Simulation summary

[r2SCAN+rVV10] amorphous SiN:H containing 20 at.% hydrogen (modeled as Si₄₄N₆₂H₂₆), reaction Si-H + NH3 → Si-NH2 + H2 of one molecule with one Si-H bond, for one representative 1.48 Å bond, attacked Si with Si–H 1.48 Å and Si–N 1.71, 1.75 and 1.75 Å, leaving H bonded to 1 Si (remark: the glass is a bond-switching model; the highest of 2 saddles; rough, as the saddle's unstable mode wasn't resolved): transition-state ΔZPE with respect to the free molecule and the bare glass = 0.13 eV
[r2SCAN+rVV10] non-crystalline SiCN hydrogenated to 39 at.% H (cell formula Si₃₆N₂₂C₂₈H₅₄), reaction Si-N + HCl → Si-Cl + H-N of one molecule with one Si-N bond, one representative bond, length 1.77 Å, reacting Si center with 3 N and 1 C neighbors, departing N with 3 Si at 118° and 122° relative to the bond (remark: the glass is a bond-switching model; the highest of 2 saddles; rough, as the saddle's unstable mode wasn't resolved): transition-state ΔZPE with respect to the free molecule and the bare glass = 0.13 eV
[r2SCAN+rVV10] hydroxylated monoclinic HfO2(-111), with 2.3 terminal OH and 2.3 bridging OH per nm², reaction O-H* + SiH3(NSi2H6) → O-SiH3* + disilazane (first ligand exchange), 1.31 nm² cell (remark: other bonds change too): ΔE_ZPE of the TS with respect to the separated reactants = -0.02 eV, ZPE contribution to the overall reaction energy, with reactants and products both at infinite separation = 0.01 eV
[r2SCAN+rVV10] silicon (100) surface in the 2×1 reconstruction with one chlorine atom at each end of every dimer, etch step (*Si)2(*SiCl)Si• + COF2(g) → (*Si)2(*SiCl)SiF + COF(g) (the dangling bond taking F from COF2), cell area 1.18 nm²: ΔE_ZPE of the transition state vs. separated reactants = -0.07 eV, zero-point vibrational energy (ZPVE) correction to the reaction energy, with reactants and products at infinite separation = -0.08 eV
[r2SCAN+rVV10] TiO₂ with an amorphous structure, reaction Ti-O + H2 → Ti-H + H-O of one molecule with one Ti-O bond, for one representative 1.92 Å Ti–O bond, attacked Ti coordinated by 6 O, leaving O by 3 Ti, at 102° and 160° to the breaking bond (remark: a learned potential made the glass; reducing the cations instead may be far more favourable; the attacked bond doesn't fully break): transition-state ΔZPE with respect to the free molecule and the bare glass = 0.16 eV
[r2SCAN+rVV10] a-SiC:H with 42 at.% H (modeled as Si₄₀C₄₄H₆₀), reaction Si-C + HF → Si-F + H-C of one molecule with one Si-C bond, one representative site: d(Si–C) = 1.89 Å, attacked Si neighbors 4 C, leaving C neighbors 2 H + 2 Si, ∠Si–C–X = 105°, 107°, 115° from this bond (remark: the glass is a bond-switching model; the highest of 2 saddles; a higher saddle may lie on the way): transition-state ΔZPE with respect to the free molecule and the bare glass = 0.05 eV
[r2SCAN+rVV10] OSG network (SiCOH) of composition Si₂₇C₁₈O₄₅H₅₄ with 1.5 silicon atoms per CH3 group, reaction Si-O + HCl → Si-Cl + H-O of one molecule with one Si-O bond, attack at the Si of one SiO3C1 unit, 1.65 Å bond picked for low saddle-point energy, leaving O shared by 2 Si with a bridging angle of 127° (remark: the glass is a bond-switching model; rough, as the saddle's unstable mode wasn't resolved): transition-state ΔZPE with respect to the free molecule and the bare glass = 0.11 eV
[r2SCAN+rVV10] β-Si₃N₄(0001) (OH: 6.0 nm⁻², NH: 6.0 nm⁻²), etch step (*N)2SiF2 + HF(g) + NH3(g) → (*N)SiF3 + *NH + NH3(g) (HF breaking the Si-N back bond, with NH3 as the proton's relay; once the site has reacted with 1 HF; the site also has a dative bond to *NH2), cell area 1.50 nm² (remark: the saddle covers only a later part of the step; the surface is metastable, as it has a lower form): ΔE_ZPE of the transition state vs. separated reactants = 0.19 eV
[r2SCAN+rVV10] Na₂Si₂O₅ with an amorphous structure, reaction Si-O + H2O → Si-OH + H-O of one molecule with one Si-O bond, one site chosen for a low-lying TS, bond length 1.57 Å, attacked Si neighbors: 4 O, leaving O neighbors: 1 Si + 3 Na, angles to the bond: 119°, 119°, 120° (remark: a learned potential made the glass; other bonds change too; the attacked bond doesn't fully break): transition-state ΔZPE with respect to the free molecule and the bare glass = 0.06 eV, ΔE_ZPE for the reaction (starting from the free gas and the empty glass) = 0.14 eV
[r2SCAN+rVV10] amorphous Si₂₈B₆P₄O₇₅ (BPSG, 3 B : 2 P : 14 Si), reaction P-O + H2O → P-OH + H-O of one molecule with one P-O bond, for one 1.57 Å bond taken as typical, with O (linking 1 P and 1 Si at 127°) displaced from the attacked P (4-fold coordinated by O) (remark: the glass is a bond-switching model; other bonds change too; the highest of 3 saddles; the H passes by way of another atom; rough, as the saddle's unstable mode wasn't resolved; a higher saddle may lie on the way): transition-state ΔZPE with respect to the free molecule and the bare glass = 0.09 eV
[r2SCAN+rVV10] OH-terminated amorphous InGaZnO₄ (6.9 OH/nm²), reaction O-H* + Si2Cl6 → O-Si(SiCl3)Cl2* + HCl (first ligand exchange; SiCl3 = trichlorosilyl), 1.16 nm² supercell (remark: one patch of a glass that a learned potential made): ΔE_ZPE of the TS with respect to the separated reactants = 0.01 eV, ZPE contribution to the overall reaction energy, with reactants and products both at infinite separation = -0.09 eV
[r2SCAN+rVV10] amorphous SiO₂ with one OH group per six Si atoms (Si₃₆O₇₅H₆ model), reaction Si-O + H2O → Si-OH + H-O of one molecule with one Si-O bond, a single typical 1.61 Å bond between the attacked Si (bound to 4 O) and the leaving O (bound to 2 Si, bond angle 171°) (remark: the glass is a bond-switching model; rough, as the saddle's unstable mode wasn't resolved): transition-state ΔZPE with respect to the free molecule and the bare glass = 0.08 eV
[r2SCAN+rVV10] a-SiOCN (11 at.% H, Si₄₀O₄₀N₁₈C₁₀H₁₄ supercell), reaction Si-O + H2O → Si-OH + H-O of one molecule with one Si-O bond, a single typical 1.62 Å bond between the attacked Si (bound to 3 O, 1 N) and the leaving O (bound to 2 Si, bond angle 120°) (remark: the glass is a bond-switching model; the attacked bond doesn't fully break): transition-state ΔZPE with respect to the free molecule and the bare glass = 0.02 eV, ΔE_ZPE for the reaction (starting from the free gas and the empty glass) = 0.12 eV
[r2SCAN+rVV10] a-Si:H (10% H, H₁₂Si₁₀₈ cell), reaction Si-Si + NH3 → Si-NH2 + H-Si of one molecule with one Si-Si bond, reaction at one typical bond 2.33 Å long, with 4 Si around the attacked silicon and 4 Si around the outgoing one, whose remaining bonds lie 98°, 99° and 102° from the reacting bond (remark: a learned potential made the glass; other bonds change too; some cells of the glass have a lower form): transition-state ΔZPE with respect to the free molecule and the bare glass = -0.08 eV, ΔE_ZPE for the reaction (starting from the free gas and the empty glass) = 0.00 eV
[r2SCAN+rVV10] H-covered GaN(0001)-2×2 with N adatoms, reaction Ga(CH3)3(g) + H* → Ga(CH3)2* + CH4(g) (exchange with a surface group; the molecule's C atom bonds to the surface group's H atom, and the rest of the molecule stays on the surface) at a surface N adatom, 1.05 nm² cell: ΔE_ZPE of the TS with respect to the separated reactants = -0.08 eV, ZPE contribution to the overall reaction energy, with reactants and products both at infinite separation = 0.00 eV
[r2SCAN+rVV10] Zr₂Al₂O₇ with an amorphous structure, reaction Al-O + NH3 → Al-NH2 + H-O of one molecule with one Al-O bond, local geometry of one site picked for a low-energy final state: 1.79 Å bond from the attacked Al (4 O ligands) to the leaving O (bound to 2 Al and 1 Zr, angles to the bond 112° and 135°) (remark: a learned potential made the glass; other bonds change too; rough, as the saddle's unstable mode wasn't resolved; the attacked bond doesn't fully break): transition-state ΔZPE with respect to the free molecule and the bare glass = 0.06 eV
[r2SCAN+rVV10] MgSiO₃ with an amorphous structure, reaction Si-O + HF → Si-F + H-O of one molecule with one Si-O bond, at a representative 1.61 Å Si–O bond, with the attacked Si coordinated by 4 O, and the leaving O by 2 Si and 1 Mg at 126° and 130° to that bond (remark: a learned potential made the glass; other bonds change too; the attacked bond doesn't fully break; a higher saddle may lie on the way): transition-state ΔZPE with respect to the free molecule and the bare glass = 0.09 eV
[r2SCAN+rVV10] clean Si(001)-(2×1) with one P atom in the nearest equivalent top-layer site not bonded to the reaction site, reaction PH3(g) → PH2* + H* (dissociative adsorption) at the two atoms of one dimer (bare Si and bare Si), 2.36 nm² supercell: ΔE_ZPE of the TS with respect to the separated reactants = 0.00 eV, zero-point vibrational energy (ZPVE) correction to the reaction energy of the product relative to the separated reactants = 0.06 eV
[r2SCAN+rVV10] α-cristobalite SiO₂(101) surface with 4.9 single silanols/nm², etch step (*O)3TiF + HF(g) + H2O(g) → (*O)2TiF2···*OH + H2O(g) (HF adding across the Ti-O back bond, with H2O as the proton's relay; Ti in place of the reacting Si atom), cell area 1.63 nm²: ΔE_ZPE of the transition state vs. separated reactants = 0.17 eV, zero-point vibrational energy (ZPVE) correction to the reaction energy, with reactants and products at infinite separation = 0.11 eV
[r2SCAN+rVV10] ZrO₂ with an amorphous structure, reaction Zr-O + H2 → Zr-H + H-O of one molecule with one Zr-O bond, for one representative 2.13 Å Zr–O bond, attacked Zr coordinated by 6 O, leaving O by 3 Zr, at 110° and 143° to the breaking bond (remark: a learned potential made the glass; other bonds change too; the attacked bond doesn't fully break): transition-state ΔZPE with respect to the free molecule and the bare glass = 0.16 eV, ΔE_ZPE for the reaction (starting from the free gas and the empty glass) = 0.28 eV
[r2SCAN+rVV10] θ-TaN(0001), with a full layer of NH in the places of the next N, reaction N-H* + HfCl4 → N-HfCl3* + HCl (first ligand exchange), 0.89 nm² cell: ΔE_ZPE of the TS with respect to the separated reactants = -0.13 eV, ZPE contribution to the overall reaction energy, with reactants and products both at infinite separation = -0.12 eV
[r2SCAN+rVV10] SrTiO₃ with an amorphous structure, reaction Ti-O + H2O → Ti-OH + H-O of one molecule with one Ti-O bond, at a single typical bond 1.87 Å long, where the attacked titanium has 4 Ti–O bonds and the leaving oxygen has 2 O–Ti and 2 O–Sr bonds, the reacting one at 89°, 91° and 136° to the others (remark: a learned potential made the glass; other bonds change too; rough, as the saddle's unstable mode wasn't resolved; leaves out any barrier to the bond's final parting; a higher saddle may lie on the way): transition-state ΔZPE with respect to the free molecule and the bare glass = 0.01 eV
[r2SCAN+rVV10] CaMgSi₂O₆ with an amorphous structure, reaction Si-O + H2O → Si-OH + H-O of one molecule with one Si-O bond, at a representative 1.62 Å Si–O bond, with the attacked Si coordinated by 4 O, and the leaving O by 1 Si and 2 Ca at 94° and 108° to that bond (remark: a learned potential made the glass; other bonds change too; the highest of 2 saddles; a higher saddle may lie on the way): transition-state ΔZPE with respect to the free molecule and the bare glass = 0.01 eV
[r2SCAN+rVV10] GeO₂ with an amorphous structure, reaction Ge-O + H2O → Ge-OH + H-O of one molecule with one Ge-O bond, a single typical 1.76 Å bond between the attacked Ge (bound to 4 O) and the leaving O (bound to 2 Ge, bond angle 126°) (remark: a learned potential made the glass; the highest of 2 saddles): transition-state ΔZPE with respect to the free molecule and the bare glass = 0.01 eV